{"formula": "MnFe3Ga2 intermetallic", "sg": "C2/c, No. 15", "xc": "r2SCAN meta-GGA", "shear modulus μ [GPa]": 63, "elastic modulus (E) [GPa]": 164}
{"formula": "Fe3P", "sg": "I-4", "xc": "r2SCAN meta-GGA", "atomic volume [Å³/atom]": 11.3}
{"formula": "BaBeF4", "sg": "Pnma", "xc": "r2SCAN meta-GGA", "elongation of the Wulff shape": 1.05, "flatness of the minimum-surface-energy crystal shape": 1.078, "Wulff area ratio A_{hkl}/A_total for the dominant form [%]": 43, "surface energy weighted by Wulff facet area fractions [J m⁻²]": 0.46, "formation energy E_f of 5 nm NPs [eV per atom]": -3.889, "sphericity of the Wulff shape": 0.89}
{"formula": "zinc tungsten technetium nitride Zn17W18TcN36", "sg": "Cm, No. 8", "case": "(001) surface plane", "xc": "r2SCAN meta-GGA", "remark": "perhaps lowered by a distortion", "surface energy [J m⁻²]": 1.73}
{"formula": "ThRh2Si2", "sg": "I4/mmm", "xc": "r2SCAN meta-GGA", "atomic volume [Å³/atom]": 17.1}
{"formula": "gadolinium cobalt boride GdCo2B2", "sg": "I4/mmm, No. 139", "xc": "r2SCAN meta-GGA", "atomic volume [Å³/atom]": 12.0}
{"formula": "barium cadmium tantalum oxide Ba5CdTa36O96", "sg": "C2, No. 5", "xc": "r2SCAN meta-GGA", "enthalpy of formation [eV per atom]": -3.12}
{"formula": "HfTeS", "sg": "P3m1, No. 156", "xc": "r²SCAN+rVV10", "enthalpy of formation [eV per atom]": -1.37}